Ta3Ti2VC6 (P-1), Sn on the Ta site (Sn_{Ta}) (site 2 of 2), site fraction 1/6
functional: DFT (PBEsol)
density of states within about 0.4 eV of the Fermi level: 0.388 states/eV per atom

Pt3Ni5 (C2/m), Fe on the Ni site (Fe_{Ni}) (next to 9 Ni and 3 Pt), site fraction 1/15
functional: DFT (LDA)
density of states within about 0.4 eV of the Fermi level: 1.449 states/eV per atom
spin polarisation near the Fermi level: -45.85 %
net spin moment of the cell: 14.55 μB
largest spin moment on one atom: 2.851 μB

YCu4Ga6 (P-6m2), Al substituting for Ga (12-fold site), 1 in 18
functional: hybrid DFT (HSE06)
density of states within about 0.4 eV of the Fermi level: 0.275 states/eV per atom

Ge2Si3C3 (Amm2)
functional: DFT (r2SCAN)
density of states within about 0.4 eV of the Fermi level: 0.106 states/eV per atom

YV6Sn6 (P6/mmm), In substituting for Sn (6-fold site), 5.56% In
functional: r2SCAN+SOC
density of states within about 0.4 eV of the Fermi level: 0.582 states/eV per atom

Y4Au3Zn (P4/mmm), Mg on the Zn site (Mg_{Zn}), site fraction 1/4
functional: r2SCAN+rVV10
density of states within about 0.4 eV of the Fermi level: 0.617 states/eV per atom

HgInCl (I4/mmm), Pb on the In site (Pb_{In}), site fraction 1/10
functional: r2SCAN+rVV10
density of states within about 0.4 eV of the Fermi level: 0.194 states/eV per atom

CoNiCr4S8 (I-4m2), neutral interstitial Li (Li_{i}), periodic cell with 28 atoms
functional: DFT (r2SCAN)
remark: doubtful
density of states within about 0.4 eV of the Fermi level: 0.338 states/eV per atom
spin polarisation near the Fermi level: 47.26 %
net spin moment of the cell: 24.98 μB
largest spin moment on one atom: 2.968 μB

Ti5WZn2 (I4/mmm)
functional: hybrid DFT (HSE06)
density of states within about 0.4 eV of the Fermi level: 0.816 states/eV per atom

Au4Cu (C2/m), neutral H interstitial, 30-atom cell
functional: DFT (r2SCAN)
density of states within about 0.4 eV of the Fermi level: 0.262 states/eV per atom

SrMgLaIn (F-43m), neutral La vacancy, 32-atom cell
functional: DFT (r2SCAN)
remark: doubtful
density of states within about 0.4 eV of the Fermi level: 0.586 states/eV per atom

Zr3TiWSi3 (P-6c2), Sc on the Ti site (Sc_{Ti}), site fraction 1/4
functional: mBEEF
density of states within about 0.4 eV of the Fermi level: 0.565 states/eV per atom